Ga4Al2N5P (space group No. 156); SevenNet-0 (machine-learned potential); formation energy -0.6 eV atom⁻¹
Mn2Co4HgGe (space group No. 166); DFT-LDA; formation energy 0.0 eV atom⁻¹
BaAl2PbO6 (space group No. 155); SevenNet-l3i5+D3(BJ) (machine-learned potential); formation energy -2.3 eV atom⁻¹
Ge9Sn (space group No. 160); GGA-PBEsol; formation energy 0.0 eV atom⁻¹